First-principles data

At the PBEsol level, Ru replacing Ti at the (131) twin boundary in C54-phase TiSi2 (0.73 nm² of boundary area per solute atom, cell axes in order of increasing length a, b, c) (remark: not checked against measurements) shows a solute binding energy at the most stable site relative to a substitutional site in bulk TiSi2, negative if bound of -0.24 eV.